3C-SiC [F-43m], +0.5% biaxial strain in the (001) plane by PBEsol+D3 => mean electron mass 0.29 electron masses [experimental value: unstrained SiC (zincblende, F-43m): electron mass = 0.31 m_e]
LuTaO4 (lutetium tantalate) [#30] by r2SCAN+rVV10 (remark: doubtful: it relaxed to a cell whose proportions differ from the given one's by over 8%) => mean electron mass 2.80 electron masses
wurtzite magnesium telluride, biaxially strained by +3% in the (10-10) plane by r2SCAN+SOC => mean electron mass 0.19 electron masses
CdMnSeTe [#8] by DFT-PBEsol (remark: doubtful: the gap is so narrow that the bands may be inverted) => mean electron mass 0.87 electron masses
ordered W0.5Mo0.5Te2 [#187] by TASK (remark: doubtful) => mean electron mass 0.86 electron masses
AlFe3O6 [#146] by DFT-PBEsol (remark: doubtful) => mean electron mass 3.70 electron masses
ordered W0.5Mo0.5SSe, 2D slab, strained +2.25% along both in-plane axes by PW91 => mean electron mass 0.37 electron masses
ordered AlP0.25As0.75 [#25], (001) biaxial strain, ε∥ = -2.4%, ε⊥ = 0 by DFT-PBEsol => mean electron mass 0.29 electron masses
Ba3ZrTi2O9 [#25], biaxially strained by +3.6% in the (001) plane by GLLB-SC => mean electron mass 1.25 electron masses
Pb3HfSn2O9 [#65] by DFT-PBEsol (remark: doubtful) => mean electron mass 0.30 electron masses
Cd2ZnTe3 [#8], uniaxial strain ∥ [001]: +0.5% by mBJ => mean electron mass 0.15 electron masses
ordered GaSe0.5S0.5 [#187], biaxially strained by -1.2% in the (0001) plane by r2SCAN+rVV10 => mean electron mass 0.60 electron masses